Simulation summary

At the r2SCAN+rVV10 level, Ba2AsBr [R-3m] shows a mean refractive index change per unit pressure of 36.07 10⁻³ per GPa, a largest stress-optical coefficient of 14.68 per TPa and a maximum acousto-optic figure of merit M<sub>2</sub> for longitudinal waves of 81.4 10⁻¹⁵ s³/kg. At the r2SCAN+rVV10 level, CaIn<sub>5</sub>N<sub>2</sub> [#164] shows a plasma frequency maximized over polarization directions of 5.35 eV and a plasma frequency anisotropy (ω<sub>p</sub>,max − ω<sub>p</sub>,min) of 4.14 eV. At the r2SCAN+rVV10 level, Li2B2O5 [C2] shows a magnetic moment of 0.00 μB/atom. At the DFT-r2SCAN level, LiTaWO6 [R3] shows a largest squared coupling factor of the longitudinal thickness mode of 38.7 %, a maximum longitudinal piezoelectric strain coefficient of 56.1 pC/N, a maximum longitudinal piezoelectric stress coefficient of 6.51 C m⁻², a largest thin-film transverse piezoelectric coefficient e31,f of 6.40 C m⁻², a highest longitudinal piezoelectric g constant of 67.4 mV m/N and a (e<sub>31</sub>,f²/ε)_max of 69.6 GPa.